First-principles data

According to DFT-HSE06, C on B's site next to a vacancy of N in h-BN (space group P63/mmc) (at the measured lattice, charge +1, spin 1/2, about C2v symmetry, nucleus: B with 3 N at 1.42 to 1.48 Å, 2.42 Å from the atom with the most spin, mean of 2 alike) has a nuclear quadrupole coupling constant of ¹¹B of 3.62 MHz, an EFG asymmetry parameter η of 0.39, a local spin population from Voronoi analysis of 0.025 electrons, a s-projected spin magnetization within the atom's PAW sphere of 0.006 electrons and an integrated p spin density inside the atomic PAW sphere of 0.019 electrons.